First-principles data

ScTiFe2 (P4/mmm); optB86b-vdW; magnetization M 0.04 Bohr magnetons per atom